Y-Pb-Sn compound Y₁₀Pb₃Sn₃ in P-62m / r²SCAN / mass per unit volume: 6.68 g cm⁻³ / ΔE vs. competing phases: 0 meV/atom / cohesion energy: 4.52 eV per atom / electronic density of states at the Fermi level N(EF): 0.47 per eV per atom
pyrochlore Y₂Ti₂O₇ (110) in Fd-3m / r²SCAN / ionisation energy: 6.07 eV
rubidium thallium selenide (RbTlSe₃) in Cmc2₁ / r2SCAN+rVV10 / ΔEf: -0.61 eV per atom
dysprosium platinum silicide (DyPt₃Si₂) in C2/m / r²SCAN / volume: 16.7 Å^3/atom
thallium calcium selenide (Tl₂CaSe₂) in R-3m / G0W0 from r2SCAN (with r2SCAN's spin-orbit coupling added) / calculated direct QP gap (G₀W₀+SOC): 1.96 eV / calculated offset of the smallest direct gap above the band gap in G0W0 with SOC: 0.31 eV
La2Sn2O7 in Fd-3m / HSE / calculated smallest direct gap: 4.48 eV / mass per unit volume: 6.80 g cm⁻³ / ΔE vs. competing phases: -112 meV/atom [observed: band gap = 4.3 eV (pyrochlore)]
cesium lithium niobium oxide (Cs₂LiNbO₄) in Cmc2₁, hydrogen at an interstitial site / derived from HSE06, and from the study of a defect (r2SCAN, against HSE06's band edges) / H⁺ formation energy at the hydrogen donor level: 1.85 eV
Ca-Au-Sn compound Ca₃AuSn₃ in Imm2, (110)-oriented surface / r²SCAN / work function Φ: 3.61 eV
Cu₂BeSiTe₄ in I-42m / r²SCAN / shear modulus: 32 GPa / elastic modulus: 80 GPa
Ho-Ni-Sn compound Ho₃Ni₂Sn₃ in Cmcm / r²SCAN / shear modulus: 53 GPa / elastic modulus: 133 GPa
Sc₆Sb₅Te in C2/m / r2SCAN+rVV10 / surface energy of the most stable facet and termination: 0.70 J m-2 / electron work function for the energetically most favorable surface orientation and termination: 4.00 eV
NbGeSb in P4/nmm, temperature: 1200 / PET-MAD corrected by r2SCAN, by classical dynamics / mean αL (300–1200 K) from MD with a DFT-corrected interatomic potential: 10.6 ×10⁻⁶ K⁻¹